Computed values

When CsKCa2P2 [Pmmm] is calculated with PET-MAD-S 1.6 (machine-learned potential), the minimum optical phonon frequency ω_min at the Γ point (imaginary modes negative) is 26.86 cm⁻¹. When Sr2HfSnO6 [P4/mmm, tetragonal] (external pressure of 6 GPa) is calculated with PET-MAD-S 1.6 (machine-learned potential), the V/N is 13 Å³/atom. When YGa5N6 [P-3m1, trigonal] is calculated with r2SCAN, the calculated minimum direct energy gap is 1.301 eV. When ordered Ge0.5Si4.5C [Cm, monoclinic] (biaxially strained by +1.5% in the (010) plane) is calculated with AM05, the density of states within about 0.4 eV of the Fermi energy is 0.128 states/eV per atom.